- alpha-aluminium oxide, substitutional hafnium impurity at the aluminum site (HfAl), net spin moment: 1 μB for charge 0, 0 μB for charge -1: HSE06 (remark: one vibration describes it poorly; such values missed their lab check) Huang–Rhys factor S for relaxation in charge state 0 from the geometry of charge state -1 51, effective phonon frequency ħΩ for charge state 0 in the 0/-1 configuration coordinate diagram 43 meV, effective phonon frequency ħΩ for charge state -1 in the 0/-1 configuration coordinate diagram 47 meV, PL FWHM (0 K, hole capture, initial charge -1) 0.66 eV
- ferroelectric orthorhombic hafnium dioxide, vacancy on the hafnium sublattice (VHf), total spin moment of 0 μB in the -2 charge state and 1 μB in the -3 charge state, with a metastable structure in the -3 charge state: HISS (remark: a lower electronic state was found; one charge is never the lowest (negative U); one vibration describes it poorly; from an extrapolated curve; such values missed their lab check) Huang–Rhys factor S for relaxation in charge state -3 from the geometry of charge state -2 100
- Si (elemental silicon), cadmium at an interstitial site (Cd(i)), total spin moment of 1 μB in the +1 charge state and 0 μB in the 0 charge state, with a metastable structure in the +1 charge state: HSE06 (remark: one charge is never the lowest (negative U); one vibration describes it poorly; such values missed their lab check) Huang–Rhys factor S for relaxation in charge state +1 from the geometry of charge state 0 17, effective phonon frequency ħΩ for charge state +1 in the +1/0 configuration coordinate diagram 9 meV, Huang–Rhys factor S for relaxation in charge state 0 from the geometry of charge state +1 50, effective phonon frequency ħΩ for charge state 0 in the +1/0 configuration coordinate diagram 11 meV, full width at half maximum of the emission band at 0 K for electron capture at charge +1 0.08 eV
- α-quartz SiO2 [P3221], interstitial Li, net spin 1 μB at charge 0 and 0 μB at charge -1: HSE06 (remark: one charge is never the lowest (negative U); one vibration describes it poorly; such values missed their lab check) Huang–Rhys factor S for relaxation in charge state 0 from the geometry of charge state -1 34, effective phonon frequency ħΩ for charge state 0 in the 0/-1 configuration coordinate diagram 60 meV, Huang–Rhys factor S for relaxation in charge state -1 from the geometry of charge state 0 57, effective phonon frequency ħΩ for charge state -1 in the 0/-1 configuration coordinate diagram 39 meV, PL FWHM (0 K, hole capture, initial charge -1) 0.58 eV
- β-trisilicon tetranitride, iron at an interstitial site (Fe(i)), total spin moment of 3 μB in the -1 charge state and 2 μB in the -2 charge state, with a metastable structure in the -1 charge state: HISS (remark: a lower electronic state was found; one vibration describes it poorly; such values missed their lab check) Huang–Rhys factor S for relaxation in charge state -1 from the geometry of charge state -2 67, effective phonon frequency ħΩ for charge state -1 in the -1/-2 configuration coordinate diagram 20 meV, Huang–Rhys factor S for relaxation in charge state -2 from the geometry of charge state -1 40, effective phonon frequency ħΩ for charge state -2 in the -1/-2 configuration coordinate diagram 25 meV
- monoclinic InGaZnO4 (indium gallium zinc oxide) [P2/m, no. 10], hafnium–vacancy complex (HfIn–VO), cation-ordered, In site with 6 O neighbours (mean 2.19 Å) and O site with 3 In + 1 Zn neighbours (mean 2.12 Å), moment 1 μB in charge state +2 and 0 μB in charge state +1, metastable configuration at charge +2: r2SCAN (remark: one charge is never the lowest (negative U); the pair isn't bound at some charges; one vibration describes it poorly; such values missed their lab check) Huang–Rhys factor S for relaxation in charge state +2 from the geometry of charge state +1 53, effective phonon frequency ħΩ for charge state +2 in the +2/+1 configuration coordinate diagram 17 meV, effective phonon frequency ħΩ for charge state +1 in the +2/+1 configuration coordinate diagram 18 meV
- AlN (aluminium nitride), substitutional silicon impurity at the nitrogen site (SiN), net spin moment: 2 μB for charge +3, 3 μB for charge +2: HISS (remark: one charge is never the lowest (negative U); the spin is unsure; a lower electronic state was found; one vibration describes it poorly; such values missed their lab check) Huang–Rhys factor S for relaxation in charge state +3 from the geometry of charge state +2 30, effective phonon frequency ħΩ for charge state +3 in the +3/+2 configuration coordinate diagram 57 meV, Huang–Rhys factor S for relaxation in charge state +2 from the geometry of charge state +3 42, effective phonon frequency ħΩ for charge state +2 in the +3/+2 configuration coordinate diagram 56 meV, full width at half maximum of the emission band at 0 K for electron capture at charge +3 0.44 eV